DFT results

Mg4MnPd5 (space group P4/mmm) by LDA (remark: not the ground state) -> degree of spin polarisation around EF -15.26 %, largest atomic spin magnetic moment 3.770 μ_B
Sr2Au3Ag4 (space group Fmmm), +1.5% uniaxial strain along [001] by HSE06 -> calculated E_gap 0.00 eV
LuIrAl (space group P-62m), -3.6% biaxial strain in the (0001) plane, other dimensions held by r²SCAN+SOC -> electronic density of states near the Fermi level (within about 0.2 eV) 0.612 states/eV per atom, E_strain 45.04 meV/atom, mean in-plane normal stress in the tension-positive convention -11.93 GPa
Cu2CdSnS4 (space group Pmm2), in the Cu2CdSnSe4 lattice by PBEsol -> mean nearest-neighbor separation 2.425 angstrom, average of the 4 shortest interatomic distances from the S site 2.509 angstrom
Sr4ZnCdSn4O2S12 (space group P-4) by PBEsol (remark: doubtful) -> hole effective mass (harmonic mean over directions) 1.535 m_e
SbNiF6 (space group R-3), at 3 GPa by r²SCAN -> a 4.934 angstrom, c-axis length 14.12 angstrom, crystallographic density Dx 4.928 g/cm^3, mean nearest-neighbor separation 1.982 angstrom, minimum first-shell distance around Ni 1.976 angstrom, maximum first-shell bond length around nickel 1.976 angstrom
MgTiN2 (space group I41/amd) by r²SCAN -> median ħω of optical transitions 3.894 eV
Ag2HgSiO4 (space group I-4) by r²SCAN -> electronic density of states near the Fermi level (within about 0.2 eV) 0.051 states/eV per atom
SnSi6C3 (space group R3m) by r²SCAN+rVV10 -> mean atomic volume 14.6 Å³ per atom
Tl2MnSnTe4 (space group I-42m), biaxial ε∥ = +2%, (001) plane by HSEsol -> largest atomic spin magnetic moment 4.476 μ_B
Cd3ZnHg2O6 (space group C2/c) by r²SCAN -> crystallographic density Dx 8.556 g/cm^3, mean nearest-neighbor separation 2.046 angstrom, a 5.876 angstrom, b-axis lattice constant 10.38 angstrom, c-axis length 11.47 angstrom, lattice parameter β (conventional cell) 93.93 degrees
YTaN2O (space group P4mm) by PBEsol (remark: doubtful: it relaxed to a cell whose proportions differ from the given one's by over 8%) -> formation energy per atom -1.98 eV atom⁻¹
Cr3Ge (space group Pm-3n), +1% strain applied along the [111] axis by r²SCAN -> mean atomic volume 11.7 Å³ per atom
Sr3MoS6 (space group C2/m) by HSE06 -> calculated E_gap 0.59 eV
C24H12Cl4N4O2S8 (space group P-1) by rVV10 (remark: without LO-TO splitting) -> maximum zone-center phonon frequency (no LO-TO splitting) 3194 cm⁻¹
LiIrNiGa (space group F-43m) by HSEsol -> mean atomic volume 11.8 Å³ per atom
Cs3Ag2I (space group P4/mmm) by LDA (remark: doubtful: it relaxed to a cell whose proportions differ from the given one's by over 8%) -> formation energy per atom -0.56 eV atom⁻¹
Na2YBiO4 (space group P2/m) by optB88-vdW -> hole effective mass (harmonic mean over directions) 1.019 m_e
Li2BaSiO4 (space group I-42m), biaxial ε∥ = -1%, (100) plane by r²SCAN -> CBM effective mass 0.55 m_e
Pb3SiC (space group Cm) by SevenNet-l3i5 (machine-learned potential) (remark: doubtful: it relaxed to a cell whose proportions differ from the given one's by over 8%) -> softest optical mode frequency at q = 0 (negative if unstable) 10.09 cm⁻¹
In2GaAs3 (space group C2/m), at 4 GPa by HSE06 -> calculated E_gap 0.00 eV
GdIn2 (space group P6/mmm) by r²SCAN -> electronic density of states near the Fermi level (within about 0.2 eV) 0.485 states/eV per atom, Fermi velocity averaged over the Fermi surface 5.778 10⁵ m/s, degree of spin polarisation around EF -38.37 %, largest atomic spin magnetic moment 6.897 μ_B
Bi3SbSeTe5 (space group Pm), +0.5% biaxial strain in the (001) plane by GFN1-xTB (tight binding) -> E_strain 0.276 meV/atom, mean in-plane normal stress in the tension-positive convention 0.304 GPa
Y5ZrZn6 (space group Immm) by r²SCAN -> formation energy per atom -0.36 eV atom⁻¹